The reaction O-H* + AlMe3 → O-AlMe2* + CH4 (first ligand exchange) on α-cristobalite SiO2(101) with 2.4 OSiMe3 and 2.4 OH per nm² (slab area 1.63 nm² per cell) was studied in r2SCAN+rVV10, where its ZPE(TS) − ZPE(adsorbed reactants) equals -0.08 eV, its zero-point energy correction to the transition-state energy relative to the separated reactants equals 0.01 eV, its ΔE_ZPE for reactant adsorption before reaction equals 0.09 eV and its change in zero-point energy from isolated reactants to isolated products equals 0.06 eV.